Computed values

Compound; Space group; Functional; Remark; Magnetic moment [μB/atom]
SrCu3O4; Pm-3n, #223; r2SCAN; -; 0.00
Al5SiO2N5; P63mc, #186; r2SCAN; -; 0.00
CuGaWMo2O8; Cmc21, #36; r2SCAN; -; 0.00
HfZr2TiReOs3; P4mm, #99; PBEsol; -; 0.00
AuAlSnTe4; P2/m, #10; HSE06+D3; -; 0.00
Sr2LaO3; I4/mmm, #139; r²SCAN+rVV10; -; 0.00
calcium dioxide; Pnnm, #58; r2SCAN; -; 0.00
Pt2GaSn; P63/mmc; r2SCAN; -; 0.00
Cs2NaPt3IrTe6; R-3m, #166; r²SCAN+rVV10; -; 0.00
TcRu; Pmma, #51; r2SCAN; -; 0.00
Cu3GeO4; C2/m; r2SCAN; the magnetic order is undecided; 0.12
AgBiO2; Pc, #7; optB86b-vdW; -; 0.00